Computed values

When hexagonal In$_3$Ir$_2$RuLa$_3$ [P$\bar{6}$2m, no. 189] is calculated with r2SCAN meta-GGA, the theoretical density is 9.91 g/cc, the cohesive energy is 5.05 eV/atom and the D(E$_F$) is 0.814 per eV per atom. When Sc2Zr4Pb2C5 [P-3m1] is calculated with r2SCAN meta-GGA (remark: the magnetic order is undecided), the max. atomic moment is 0.17 μ_B, the μ_0M_s is 0.01 T, the magnitude of the spin polarization at the Fermi level is 38 % and the magnetic energy difference ΔE = E$_{other}$ − E$_{FM}$ (lowest-energy other order) is 0.0 meV per magnetic atom. We ran r²SCAN+rVV10 on a (1 1 0) slab of monoclinic InTlSe$_2$ [C2/c, no. 15] (remark: perhaps lowered by a distortion) and found that its specific surface energy is 0.38 J/m². When the (10-1) surface of Ag2CuVO4 [Cc] is calculated with r2SCAN meta-GGA, the specific surface energy is 0.47 J/m². We ran HSE06 hybrid DFT on orthorhombic Al$_2$ScN$_3$ [Immm, no. 71] and found that its computed E$_{gap}$ is 2.58 eV. We ran r²SCAN+rVV10 on AsSe2 [C2] and found that its net magnetic moment μ is 0.00 μ_B/atom. We ran RPBE on a (10$\bar{1}$10) slab of rhombohedral Co$_4$Ge [R$\bar{3}$m, no. 166] (remark: on (1 0 −1 10), next to Co) and found that its DFT-RPBE N$_2$ dissociation barrier starting from the gas-phase molecule is 1.61 eV, its transition-state energy E$_{TS}$ for dissociative adsorption of N$_2$ with the RPBE functional is 1.61 eV and its RPBE dissociative adsorption energy of N$_2$ (adjacent fragments) is -0.73 eV. When a neutral missing Sr atom (VSr) in monoclinic SrAs$_3$ [C2/m, no. 12] is calculated with r²SCAN+rVV10, the M$_{tot}$(with vacancy) − M$_{tot}$(pristine) is 0.00 μ_B.